| Crystal | Space group | Case | Method | Result |
|---|---|---|---|---|
| Os2GdSi2 | I4/mmm | (100) surface, 4.1 Å film | PBEsol+SOC | net spin moment 1.42 Bohr magnetons per atom |
| Zr4CoPd | P4/mcc | - | PBEsol+DMFT | largest paramagnetic-state d-shell local moment at long times 0.114 μB; largest instantaneous d-shell magnetic moment 1.436 μB |